[r2SCAN] TiPt₇ in C2/m, Mo_Ti, 1/4 substitution: density of electronic states g(E) within roughly 0.4 eV on either side of the Fermi level = 0.866 states/eV per atom
[HISS] tetragonal yttrium dicarbide in I4/mmm, P_C, 1/16 substitution: density of electronic states g(E) within roughly 0.4 eV on either side of the Fermi level = 0.197 states/eV per atom